PBEsol predicts that MnCdTe2 (11-20) (P-3m1, no. 164) (6.1 Å thin film) has a density of states within about 0.2 eV of the Fermi energy of 0.466 states/eV per atom, a spin polarization near the Fermi level of 4.10 % and a highest spin magnetic moment among all atomic sites of 4.120 μ_B. PBE predicts that ordered MnSi0.5Ge0.5 (001) (P21, no. 4) (13.8 Å thin film) has a density of states within about 0.2 eV of the Fermi energy of 0.723 states/eV per atom, a spin polarization near the Fermi level of -28.45 % and a highest spin magnetic moment among all atomic sites of 2.739 μ_B. vdW-DF gives a sheet of NbYSe4 (P2/m, no. 10) (1 monolayer) a density of states within about 0.2 eV of the Fermi energy of 0.160 states/eV per atom. PBE predicts that a (010) film of SnGeO4 (about 7 Å thick (on the ordered crystal's own axes), with S for the outermost O) has a density of states within about 0.2 eV of the Fermi energy of 0.060 states/eV per atom. r2SCAN predicts that TiLiO2 (001) (I41/amd, no. 141) (4.2 Å thin film) has a density of states within about 0.2 eV of the Fermi energy of 0.317 states/eV per atom. LDA predicts that ordered Cs0.5Na0.5Au (P4/mmm, no. 123) has a density of states within about 0.2 eV of the Fermi energy of 0.080 states/eV per atom. vdW-DF2 gives a (001) film of ordered Mg0.5Zn0.5O (roughly 9 Å in thickness, a {100} face of the cubic parent, outermost zinc substituted with copper) a density of states within about 0.2 eV of the Fermi energy of 0.245 states/eV per atom. PBE+SOC predicts that PbNa (110) (P4/mmm, no. 123) (7.1 Å thin film) has a density of states within about 0.2 eV of the Fermi energy of 0.679 states/eV per atom. RPBE predicts that Ga2Zr3 (P4/mbm, no. 127) has a density of states within about 0.2 eV of the Fermi energy of 1.078 states/eV per atom. r2SCAN+SOC predicts that a (100) film of IrO2 (about 11 Å thick, with Se for the outermost O) has a density of states within about 0.2 eV of the Fermi energy of 0.611 states/eV per atom. PBE predicts that TiGeSi (010) (C2/c, no. 15) (16.7 Å thin film) has a density of states within about 0.2 eV of the Fermi energy of 0.483 states/eV per atom. PBE predicts that VHfSe2Te2 (Pm, no. 6) has a density of states within about 0.2 eV of the Fermi energy of 0.455 states/eV per atom, a spin polarization near the Fermi level of 60.26 % and a highest spin magnetic moment among all atomic sites of 1.902 μ_B. PBE predicts that 4H hexagonal Ag (0001) (12.1 Å thin film) has a density of states within about 0.2 eV of the Fermi energy of 0.287 states/eV per atom. PBEsol predicts that MnP-type WP (100) (Pnma, no. 62) (8.5 Å thin film) has a density of states within about 0.2 eV of the Fermi energy of 0.539 states/eV per atom. BLYP predicts that rutile-type WO2 (100) (7.4 Å thin film) has a density of states within about 0.2 eV of the Fermi energy of 0.395 states/eV per atom. PBE predicts that the (11-20) surface of TiNbAlC (P-3m1) (6.1 Å film) has a density of states within about 0.2 eV of the Fermi energy of 0.704 states/eV per atom.